First-principles data

tricarbonyl(1,3-cyclohexadiene)ruthenium adsorbed on TiN(111), with a full layer of O in the places of the next N, coverage 1.08 per nm², intact by rev-vdW-DF2 (remark: not checked against measurements; an idealized termination) => adsorption energy (negative if bound) -0.51 eV
atomic Cl adsorbed on amorphous Si2N2O with 1.7 NH2, 3.4 OH and 3.4 NH per nm², coverage 0.85 per nm² by RPBE-D3//r2SCAN+rVV10 (remark: not checked against measurements; one small patch, and a learned potential made the glass; the surface is metastable, as it has a lower form) => adsorption energy (negative if bound) -1.29 eV, ΔE_ads relative to ½ Cl2(g) 0.01 eV
atomic H adsorbed on fluorinated α-Al2O3(1-102), with 8.2 terminal F and 8.2 bridging F per nm², coverage 0.82 per nm² by RPBE-D3//r2SCAN+rVV10 (remark: not checked against measurements; the surface is metastable, as it has a lower form) => adsorption energy (negative if bound) -0.05 eV, ΔE_ads relative to ½ H2(g) 2.24 eV
H2O on mono-Cl-terminated Ge(100)-(2×1), both dimer atoms carrying one Cl each, coverage 0.78 per nm², intact by HSE06-D3//r2SCAN+rVV10 (remark: not checked against measurements) => adsorption energy (negative if bound) -0.50 eV
NH3/InP(100)-(2×2), P dimers with one H apiece, coverage 0.72 per nm², intact by RPBE-D3//r2SCAN+rVV10 (remark: not checked against measurements) => adsorption energy (negative if bound) -0.40 eV
SiH2Cl2 adsorbed on a free monolayer of MoS2, coverage 0.72 per nm², intact by RPA+rSE@PBEsol//r2SCAN+rVV10 (remark: not checked against measurements) => adsorption energy (negative if bound) -0.32 eV
atomic H adsorbed on Si(111), with one Cl on each top Si atom, coverage 0.87 per nm² by ωB97M-V//r2SCAN+rVV10 (remark: not checked against measurements; at best metastable, as a reacted form is lower in r2SCAN+rVV10; a bond of the surface opens) => adsorption energy (negative if bound) -0.44 eV, ΔE_ads relative to ½ H2(g) 1.92 eV
SiHMe3 adsorbed on dried amorphous SiO2, with strained, exposed Si and 1.4 free OH per nm², coverage 0.69 per nm², intact by r2SCAN+rVV10 (remark: this method missed its lab check; one small patch, and a learned potential made the glass; the surface is metastable, as it has a lower form; at best metastable, as a reacted form is lower in r2SCAN+rVV10) => adsorption energy (negative if bound) -0.61 eV